compound & space group & case & functional & remark & result \\
\hline
amorphous SiCN:H dielectric whose H atomic fraction is 21% (represented by Si46N32C26H28) & - & reaction Si-N + H2O → Si-OH + H-N of one molecule with one Si-N bond, at one 1.81 Å bond picked as typical, with the attacked Si bonded to 3 N and 1 C, and the leaving N to 3 Si at angles of 113° and 121° to the bond & PBE0-D3(BJ) on r2SCAN+rVV10 geometries & the glass is a bond-switching model; this glass's gap and easiest reactions may be those of defects & computed gap of the cell at Γ (before the molecule comes) 4.64 eV; computed gap of the cell at Γ (with the molecule beside it, before it reacts) 4.71 eV; computed gap of the cell at Γ (in the product) 4.61 eV \\
Gd-doped polar orthorhombic HfO2 (Pca2₁) with Gd on 12.5% of cation sites and charge-compensating vacancies on 3.12% of O sites & - & (111) film at +2% biaxial strain, one quasi-random Hf28Gd4O62 cell, single domain, axis 1 the long one and 3 along the polarization as counted from fluorite & r²SCAN & not checked against measurements; the polar phase is strongly distorted; functionals disagree widely & piezoelectric constant d33,f of a clamped film (along its normal) 10.18 pm/V \\
beta-gallium oxide & No. 12 & C_O center, charge +1, spin 1/2, on the O site with 3 Ga at a mean 1.87 Å, about Cs symmetry, nucleus: C with 1 O at 1.45 Å and 3 Ga at 1.97 to 2.27 Å, part of the defect and with the most spin & HSE & this charge is never the stable one & principal ¹³C hyperfine value (smallest in size) 23.1 MHz; principal ¹³C hyperfine value (middle in size) 27.9 MHz; principal ¹³C hyperfine value (largest in size) 207 MHz; core-polarization part of the isotropic ¹³C hyperfine coupling -68.4 MHz \\
the aqueous equilibrium [Ir(OH)3(H2O)3]⁺ ⇌ [Ir(OH)4(H2O)2] + H⁺ & - & - & ωB97M-V/SMD//B3LYP-D4 with 12 explicit outer waters & this method missed its lab check; the method's mean absolute error on like measurements is 1.6 log units & pKa at 25 °C 3.6; standard Gibbs energy of reaction at 25 °C 20.4 kJ/mol \\
monoclinic HfO2 & P21/c & Hg on Hf's site, net spin 1 μB at charge -3 and 0 μB at charge -4, in a metastable form at charge -3 & r2SCAN + one-dimensional multiphonon theory with HSE06 coupling & one charge is never the lowest (negative U); it has rearranged away from the named sites; the repulsion is overstated; such values missed their lab check badly, and real capture can be far faster & direct multiphonon capture cross-section at 300 K (electron capture at charge -3) 5.8e-21 cm² \\
an extra K atom in amorphous TaN & - & relaxed from the largest voids, mean over sites & PBEsol on r2SCAN geometries & the same calculation in r2SCAN missed its lab check; a learned potential made the glass; the glass settled further at some sites; other atoms move most in some hops; single hops understate the barrier to diffusion & barrier of the easiest single hop 2.78 eV; solution energy at the easiest hop's saddle (against bulk K) 4.79 eV \\
the gas-phase dissociation Hf(NMe2)2(OEt) → Hf(NMe2)2 + OEt & - & - & ωB97M-V//ωB97X-D3(BJ) & not checked against measurements; a structure keeps a stray imaginary mode & bond dissociation energy at 0 K 4.82 eV \\
Si(100)-p(2×2) (clean, buckled dimers) & - & band of the rock of CH3 bonded to C (mixed with the rock of CH3 bonded to N; rock of CH2 bonded to C and N; the highest in wavenumber of 4 such; one mode per cell) at the reacting site after the step Hf(NEtMe)4 → Hf(NEtMe)3* + NEtMe*, 1.2 nm² cell & r2SCAN+rVV10 & not checked against measurements; this method's intensities are noisy on Si and Ge, and weak ones by twofold or more; the product may have lower forms & infrared intensity (per cell, field normal to the surface) 1.9 km/mol \\